Compound  System  Theory  Result
vapor-phase oxidative addition (OA) step CuCl + CH4 → CuH(CH3)Cl  -  ωB97X-D3(BJ)  Hirshfeld charge q_Cu in reactant 1 0.42 e; C–H bond length (reacting bond, second reactant) 1.10 Å; Mayer bond order of the second reactant's reacting carbon–hydrogen bond 1.00; carbon partial charge in reactant 2 (Hirshfeld scheme) -0.17 e
gas-phase oxidative addition Cu(hfac) + Si2H6 → Cu(SiH3)2(hfac)  hfac: hexafluoroacetylacetonate  ωB97X-D3(BJ)  Hirshfeld charge q_Cu in reactant 1 0.47 e; Si-Si bond length (reacting bond, second reactant) 2.33 Å; Mayer bond order of the reactive silicon–silicon bond in reactant 2 0.95; second reactant's Hirshfeld charge on the reaction-site silicon atom 0.2 e